Formula; Symmetry; Functional; Volume [A^3/atom]
Mg₃As₂O₈; P2₁/c; SevenNet-0 (machine-learned potential); 13.9